r2SCAN gives C on O's site with added H near the interface of amorphous HfO2 on amorphous In3GaZn2O8 (2.5 Å into the amorphous In3GaZn2O8 from interface 1) (remark: one site in one model; a metastable level in HSE06; the glass itself may hold the carrier; the same calculation in HSE06 missed its lab check) a thermodynamic charge-state transition energy (0/-1) measured from the valence band top of amorphous In3GaZn2O8 of 0.96 eV. rev-vdW-DF2 gives the reaction CH3CCHC* → CH2CCHC* + H* on Sc/Si-terminated ScSi(010) (axes c < a < b) (remark: this method missed its lab check) an activation energy from the adsorbed reactant of 1.16 eV. optB88-vdW//rev-vdW-DF2 gives the reaction Ta(NH3)Cp2* → TaCp2* + NH3* on N-terminated ε-TaN(10-11) (remark: this method puts whole depositions too far uphill) a reaction energy for separately adsorbed reactants and products of -1.28 eV. r2SCAN-D4/SMD//B3LYP-D4 gives the aqueous cleavage of the Ge-O bond of GeH(SiH3)2-OH (a cluster model of SiGe) by HF2⁻ (3 further explicit waters, etchant at 1 mol/L, an alternative to the lowest path found, associative path) (remark: this method missed its lab check; rough, as a constrained structure stands in for a saddle) a ΔG‡(25 °C, largest rise from reactants or any earlier minimum) of 46.4 kJ mol⁻¹. r2SCAN with HSE06 band edges predicts that an As_Y center in Al3YN4 (space group Cm, monoclinic) (alloy with ordered site occupancies, growth conditions best suited to forming the defect, μ_As − μ_As(elemental) = -0.75 eV, μ_Y − μ_Y(elemental) = -2.89 eV) (remark: the host itself is unstable; the chemical potentials are unsure; not checked against measurements) has a formation energy at the VBM for charge state -1 of 6.01 eV and a formation energy at the VBM for charge state -2 of 9.85 eV. r2SCAN gives an O atom (bonded to 2 In and 1 Ga; 3.38 Å from the defect) at interstitial H (charge -1; as H on metal; nearest metals In at 1.8 Å, In at 2.2 Å, Ga at 3.0 Å, Zn at 3.6 Å and In at 3.7 Å) in amorphous indium gallium zinc oxide with an atomic ratio of In:Ga:Zn = 3:2:1 (remark: not checked against measurements; a learned potential made the glass; usually not the lowest form at this charge; includes a lasting rearrangement of the glass; without the cell's charged background, about 0.2 eV higher per unit of positive charge; with the core hole its sign may differ) an O 1s binding energy shift in the initial-state approximation, relative to the O mean in the pristine film of 0.04 eV and a ΔEB(O 1s, initial state) with respect to the same site in the defect-free cell of -0.04 eV. transition-state theory with Eckart tunneling on CCSD(T)//ωB97X-D3(BJ) predicts that the metathesis reaction SiF4 + BBr3 → SiBrF3 + BBr2F in the gas phase (remark: not checked against measurements; its basis overbinds saddles with such heavy atoms, so the barrier is probably too low) has a log₁₀ of the rate coefficient in cm³ molecule⁻¹ s⁻¹ at 100 °C in the high-pressure limit of -32.5, a log₁₀ of the rate coefficient in cm³ molecule⁻¹ s⁻¹ at 200 °C in the high-pressure limit of -28.7, a log₁₀ of the rate coefficient in cm³ molecule⁻¹ s⁻¹ at 300 °C in the high-pressure limit of -26.1 and a log₁₀ of the rate coefficient in cm³ molecule⁻¹ s⁻¹ at 400 °C in the high-pressure limit of -24.3. transition-state theory on r2SCAN+rVV10 with PBEsol's prefactor predicts that an isolated Pb adatom on Rh(110) (remark: this method missed its lab check on barriers; the slab's magnetism may be an artefact) has a rate constant k_hop(25 °C) per path, easiest direction of 5.4e+06 s⁻¹, a rate constant k_hop(100 °C) per path, easiest direction of 6.4e+07 s⁻¹, a rate constant k_hop(250 °C) per path, easiest direction of 1e+09 s⁻¹ and a rate constant k_hop(400 °C) per path, easiest direction of 4.9e+09 s⁻¹.